[r²SCAN] V₂Mo₄Al₃C₃ in C2/c: field gradient Vzz (V) = 1.37 ×10²¹ V/m², field gradient's asymmetry (V) = 0.08, quadrupole coupling size (V) = 1.73 MHz, highest NQR line (V) = 0.370 MHz
[r²SCAN] FeGeS in P21/c: field gradient Vzz (S) = 6.45 ×10²¹ V/m², field gradient's asymmetry (S) = 0.63, quadrupole coupling size (S) = 10.8 MHz, highest NQR line (S) = 5.76 MHz